First-principles data

Calculations on the (110) surface of Zr3Fe2Ir (P4/mmm) (9.0 Å film) with SOGGA (remark: doubtful: it includes the strain energy of another functional's geometry) yield a surface energy σ of 2.17 J m-2.
Calculations on a D019 Co3Pt(0001) slab (6.1 Å film) with HSEsol (remark: doubtful: it includes the strain energy of another functional's geometry) yield a surface energy σ of 1.62 J m-2.
Calculations on the (100) surface of MgRu2Ge2 (I4/mmm) (8.4 Å film) with PET-OMAD-S (machine-learned potential) yield a surface energy σ of 1.79 J m-2.
Calculations on the (001) surface of Cd2CuP2O8 (P-1) (6.5 Å film) with PBEsol yield a surface energy σ of 0.34 J m-2.
Calculations on a Hg1 K2 Te2(001) slab (C2/m) (8.4 Å film) with PBEsol+D3 (remark: doubtful: it includes the strain energy of another functional's geometry) yield a surface energy σ of 0.16 J m-2.
With r2SCAN+D4+SOC, we obtain for a Cd1 O1(0001) slab (P63/mmc) (9.5 Å film) (remark: doubtful: it includes the strain energy of another functional's geometry) a surface energy σ of 0.76 J m-2. Experiment gives Cd1 O1 (Fm-3m) a mean surface energy of 0.5 J/m² (rough surface enthalpy from heat of dissolution of powder, heat of solution calorimetry).
Calculations on a Co1 Ni4 Sc5(110) slab (P4/mmm) (6.6 Å film) with r²SCAN (remark: doubtful: it includes the strain energy of another functional's geometry) yield a surface energy σ of 1.56 J m-2.
With SevenNet-0 (machine-learned potential), we obtain for an Ag5 Ti2(110) slab (I4/mmm) (8.2 Å film) a surface energy σ of 1.09 J m-2.
With HSE06, we obtain for a Mg1 Ni2 Sb1(110) slab (Fm-3m) (10.8 Å film) (remark: doubtful: it includes the strain energy of another functional's geometry) a surface energy σ of 0.94 J m-2.
Calculations on a Ca1 In1 N1 Sr1(001) slab (Cmcm) (9.9 Å film) with r²SCAN yield a surface energy σ of 0.67 J m-2.
Calculations on the (001) surface of ScHf4N4 (I4/m) (9.0 Å film) with BLYP (remark: doubtful: it includes the strain energy of another functional's geometry) yield a surface energy σ of 1.21 J m-2.
With HISS+SOC, we obtain for a Ca1 La2 O6 Zr1(10-10) slab (R-3) (3.4 Å film) (remark: doubtful: it includes the strain energy of another functional's geometry) a surface energy σ of 0.94 J m-2.
With HSE03, we obtain for a Ba1 Co1 O5 Ta1(110) slab (C2/c) (10.6 Å film) (remark: doubtful: it includes the strain energy of another functional's geometry) a surface energy σ of 0.63 J m-2.
Calculations on the (110) surface of TiNiAg (I4mm) (13.4 Å film) with LDA (remark: doubtful: it includes the strain energy of another functional's geometry) yield a surface energy σ of 1.89 J m-2.
With LDA, we obtain for a K1 O2 Y1(11-20) slab (P63/mmc) (6.9 Å film) (remark: doubtful: it includes the strain energy of another functional's geometry) a surface energy σ of 1.20 J m-2.
With r²SCAN, we obtain for the (101) surface of BaAl2Ge2 (I4/mmm) (8.1 Å film) (remark: doubtful: it includes the strain energy of another functional's geometry) a surface energy σ of 0.68 J m-2.
With optPBE-vdW, we obtain for the (001) surface of Ru5Ir6Co (Immm) (17.0 Å film) (remark: doubtful: it includes the strain energy of another functional's geometry) a surface energy σ of 3.14 J m-2.
With r2SCAN+SOC, we obtain for a Ba1 Cu1 Ge3(100) slab (I4mm) (4.5 Å film) a surface energy σ of 0.66 J m-2.
Calculations on an Ag2 Co3 Cu2(100) slab (I4mm) (5.3 Å film) with HSE06 (remark: doubtful: it includes the strain energy of another functional's geometry) yield a surface energy σ of 1.18 J m-2.
Calculations on a Co2 Sc3 Zr2(001) slab (C2/m) (22.3 Å film) with HSE06 (remark: doubtful: it includes the strain energy of another functional's geometry) yield a surface energy σ of 1.59 J m-2.
Calculations on a Pd4 Pt4 Zn1(100) slab (I4/mmm) (8.2 Å film) with PBEsol yield a surface energy σ of 2.26 J m-2.
With SevenNet-0 (machine-learned potential), we obtain for the (110) surface of Li2CaI4 (C2/m) (4.3 Å film) a surface energy σ of 0.14 J m-2.
With HSE12, we obtain for the (11-20) surface of Ce2N2Se (P-3m1) (3.9 Å film) (remark: doubtful: it includes the strain energy of another functional's geometry) a surface energy σ of 0.94 J m-2.
Calculations on a Co1 Mo4 Ta5(110) slab (P4/mmm) (6.8 Å film) with EAM (force field) yield a surface energy σ of 2.15 J m-2.
Calculations on an Ag1 Fe1 Sc2(110) slab (P4/mmm) (6.6 Å film) with PET-OMat-S (machine-learned potential) yield a surface energy σ of 1.32 J m-2.
Calculations on the (110) surface of RuPdGa2 (Fm-3m) (8.5 Å film) with r2SCAN+SOC (remark: doubtful: it includes the strain energy of another functional's geometry) yield a surface energy σ of 1.26 J m-2.
With MACE-MPA-0 (machine-learned potential), we obtain for a Br1 H1 K2 O1(100) slab (P21/m) (12.6 Å film) a surface energy σ of 0.22 J m-2.
Calculations on an Ag2 Ge1 Sr2(100) slab (C2/c) (9.8 Å film) with r²SCAN yield a surface energy σ of 0.71 J m-2.
With MACE-MPA-0 (machine-learned potential), we obtain for an Ir1 V9(100) slab (C2/m) (18.0 Å film) a surface energy σ of 3.06 J m-2.
Calculations on an Ag1 Sb1 Se1(010) slab (Pnma) (6.4 Å film) with LDA (remark: doubtful: it includes the strain energy of another functional's geometry) yield a surface energy σ of 0.34 J m-2.
Calculations on a Cu2 Ge1 S1 Te2(100) slab (Imm2) (4.2 Å film) with PBEsol yield a surface energy σ of 0.34 J m-2.
Calculations on an Ir1 Ni2 Zn3 Zr3(10-10) slab (P-62m) (12.2 Å film) with PBEsol yield a surface energy σ of 2.18 J m-2.